First-principles data

Compound  Symmetry  Method  Volume [Å³ per atom]
trigonal Ge1 In2 Se1 Te1  P3m1  r2SCAN+rVV10  31